We ran phonons at Γ and the response to a field (r²SCAN+rVV10) on Bi₄CuRh₄SnIr₃Te₃Se₈ (R3, rhombohedral) (temperature: 600, bands: hse06, carriers: electrons, doping: 19) and found that its relative permittivity ε_r (static, AMSET input) is 32.7 and its effective polar phonon frequency in energy units is 17 meV.

When AuAlTe₂ (I4̄2d, tetragonal) (temperature: 600, bands: hse06, carriers: holes, doping: 19) is calculated with phonons at Γ and the response to a field (r²SCAN), the relative permittivity ε_r (static, AMSET input) is 14.2 and the effective polar phonon frequency in energy units is 11 meV.